DFT results

Task: estimate the HSE06 hybrid DFT result for BiInF4 [C2/c] (remark: without LO-TO splitting).
Answer: highest optical phonon frequency at Γ 488 cm^-1

Task: estimate the OFR2 result for Zn2HgTe3 (zinc mercury telluride) [#24].
Answer: density of states within about 0.4 eV of the Fermi energy 0.051 states/eV per atom

Q: What does DFT (PBEsol) give for MoCoRh5Ga intermetallic [#47]?
A: The lowest ω_opt(Γ) (< 0 if imaginary) is 122.1 cm^-1.

Task: estimate the r²SCAN+D3(BJ)-ATM result for YLuO3 (yttrium lutetium oxide) [#155] (remark: doubtful).
Answer: directionally averaged hole effective mass (harmonic mean) 1.788 m_0

Task: estimate the r²SCAN+D3(BJ) result for MoWTi2S2Se6 [#25] (+2% biaxial strain in the (010) plane) (remark: without LO-TO splitting).
Answer: highest optical phonon frequency at Γ 382 cm^-1

Task: estimate the BEEF-vdW result for Ti3Si4C7 [#160] (remark: doubtful).
Answer: CBM effective mass 0.83 m_0

Task: estimate the DFT-LDA result for CoMoF6 (cobalt molybdenum fluoride) [#148] (remark: not the ground state; doubtful: it relaxed to a cell whose proportions differ from the given one's by over 8%).
Answer: magnetic moment 0.1 μB/atom

Task: estimate the DFT (PBEsol) result for AgSrAsO4 [#63].
Answer: bulk modulus B 86 GPa

Task: estimate the MS-PBEl result for W3Ru intermetallic [#71].
Answer: volume 15 Å³ per atom

Task: estimate the SevenNet-l3i5 (machine-learned potential) result for MgGaP (magnesium gallium phosphide) [#129].
Answer: bulk modulus B 54 GPa

Q: What does r²SCAN+D3(BJ)-ATM give for ZnHf4InC2 [P-6m2]?
A: The density of states within about 0.2 eV of the Fermi energy is 0.462 states/eV per atom.

Q: What does PET-OMAD-S (machine-learned potential) give for CuAu-type In0.5Ga0.5P?
A: The orientation-averaged phonon thermal conductivity at 300 K is 49.55 W/(m·K), the κ_L (⊥ c, 300 K) is 52.83 W/(m·K), the lattice thermal conductivity κ_L along c at 300 K is 43.00 W/(m·K) and the lattice thermal conductivity (κ_xx + κ_yy + κ_zz)/3 at 300 K with one isotope per element is 51.12 W/(m·K).

Q: What does HSE06 hybrid DFT give for cesium hexachloroniobate(V) [#148]?
A: The lattice constant c is 9.098 Å, the volumetric mass density is 2.789 g/cm³, the mean NN distance is 2.525 Å, the shortest Nb–neighbor distance in the first coordination shell is 2.355 Å and the longest Nb bond length in the first coordination shell is 2.355 Å.

Q: What does rVV10 give for TiSn2SiO6 [#146]?
A: The directionally averaged hole effective mass (harmonic mean) is 0.470 m_0, the arithmetic mean of the Voigt and Reuss shear moduli is 30.73 GPa, the E_VRH is 75.63 GPa, the C11 is 190.8 GPa and the C12 is 67.29 GPa.

Task: estimate the r²SCAN-L result for SrAgAl6 intermetallic [#123].
Answer: volume 21 Å³ per atom

Q: What does DFT (PBEsol) give for Cd2Cs2SSe2 [#12] (+2% biaxial strain in the (100) plane, other dimensions held)?
A: The strain-induced change in total energy is 3.942 meV per atom and the ⟨σ_∥⟩ (tension positive) is 0.901 GPa.

Task: estimate the Hartree-Fock+SOC result for LiRhF4 (lithium rhodium fluoride) [#65] (-1.2% uniaxial strain along [010]) (remark: without LO-TO splitting).
Answer: highest optical phonon frequency at Γ 609 cm^-1

Q: What does r2SCAN meta-GGA give for Ag3Te2 (silver telluride) [#164]?
A: The lattice parameter a is 4.331 Å, the lattice constant c is 7.588 Å, the volumetric mass density is 7.799 g/cm³ and the mean NN distance is 2.891 Å.

Task: estimate the r2SCAN meta-GGA result for HfCu4Au intermetallic [#216].
Answer: resistivity ρ at 300 K 28 micro-ohm cm

Task: estimate the WC result for RbKZn2F6 [Fm-3m].
Answer: CBM effective mass 0.43 m_0

Q: What does PET-OMat-S (machine-learned potential) give for Ta3W3N4 [P4mm]?
A: The lowest ω_opt(Γ) (< 0 if imaginary) is 66.75 cm^-1.

Q: What does r2SCAN meta-GGA give for NiAg3In2 [Pm] (on the lattice of AuAg3In2)?
A: The density of states within about 0.2 eV of the Fermi energy is 0.362 states/eV per atom, the orientationally averaged unscreened plasma frequency is 5.409 eV and the directionally averaged resistivity–mean free path product is 13.51 10⁻¹⁶ Ω m².

Task: estimate the HSE06 hybrid DFT result for Mg2ScAu [P4mm].
Answer: density of states within about 0.2 eV of the Fermi energy 0.347 states/eV per atom

Q: What does HSE06 hybrid DFT give for VPd5 intermetallic [#65] (remark: without LO-TO splitting)?
A: The highest optical phonon frequency at Γ is 218 cm^-1.

Task: estimate the HSE06 hybrid DFT result for Gd3ScC (gadolinium scandium carbide) [#221] (on the lattice of Gd3ScO) (remark: without LO-TO splitting).
Answer: highest optical phonon frequency at Γ 215 cm^-1

Task: estimate the HISS result for Ni2Te (nickel telluride) [#194].
Answer: calculated energy band gap 0.0 eV

Task: estimate the PET-OMat-S+D3(BJ) (machine-learned potential) result for MgSrAsI [#166].
Answer: volume 31 Å³ per atom

Q: What does HSE06 hybrid DFT give for SnGeTe [#129]?
A: The bulk modulus B is 33 GPa.

Q: What does DFT (PBEsol) give for Ca2CdWO6 (calcium cadmium tungsten oxide) [#146] (remark: doubtful: two programs disagree under PBEsol)?
A: The directionally averaged hole effective mass (harmonic mean) is 3.230 m_0.

Task: estimate the DFT (PBEsol) result for AlB2N2P [#119].
Answer: polycrystalline transverse sound velocity 7.205 km/s and elastic Debye temperature θ_D 1126 K

Q: What does DFT (PBEsol) give for NiCu3Ag2 intermetallic [#164]?
A: The volume is 13 Å³ per atom.

Task: estimate the r2SCAN meta-GGA result for Al3Ga2Sb2As3 [Cm] (+1% biaxial strain in the (001) plane, other dimensions held).
Answer: lowest ω_opt(Γ) (< 0 if imaginary) 57.89 cm^-1